Pt4Ag, (101)-oriented slab, ≈10-Å-thick layer, film plane {531} in the underlying cubic frame, outermost Pt exchanged for Rh / r²SCAN (remark: doubtful) / E_vac − E_F 4.72 eV
Ag2MnCr2S6 in #12, (0 1 0) surface, thickness t = 10.2 Å / r²SCAN / ionization potential (IP) 5.43 eV
Ba2In2O5 in #12, (0 0 1) surface, thickness t = 11.9 Å / GGA-PBEsol / electron affinity 3.72 eV
rock salt RaO, (1 1 0) surface, thickness t = 4.0 Å / HSE / electron affinity 1.07 eV
InGa2AlO6 in #148 / DFT-LDA / effective mass of electrons 0.26 m0
ordered Sn0.25Ge0.125Si0.625 in #156, neutral silicon on the germanium site (Si_Ge) (site 2 of 2), 64-atom host supercell / GGA-PBEsol / calculated ε(lowest unoccupied) − ε(highest occupied) 0.000 eV
FeCo2Ni2 in #160 / GGA-PBEsol / polycrystalline shear wave velocity 3.037 km s⁻¹ / Debye temperature from elastic constants 462.1 K
Co2Ge3O8 in #12, antimony-on-germanium substitution (Sb_Ge) (site 2 of 2), sublattice concentration 1/6 / r2SCAN+rVV10 / calculated largest gap near E_F 0.476 eV / calculated ε(lowest unoccupied) − ε(highest occupied) 0.000 eV
GeSi2 in #69, indium-on-germanium substitution (In_Ge) (next to 2 Ge and 2 Si), sublattice concentration 1/12 / GGA-PBEsol / calculated ε(lowest unoccupied) − ε(highest occupied) 0.000 eV
VB2, (10-11)-oriented slab, t ≈ 8 Å, outermost V atoms replaced with Hf / HSE / density of electronic states g(E) within roughly 0.2 eV on either side of the Fermi level 0.227 states/eV per atom
Y4C2Te in #166 / GGA-PBEsol / lowest optical phonon frequency at Γ (imaginary shown as negative) 43.77 cm^-1
Fe4Pt3Ni in #123, (1 1 0) surface, thickness t = 9.4 Å / HSEsol (remark: doubtful: it includes the strain energy of another functional's geometry) / surface energy 2.33 J/m²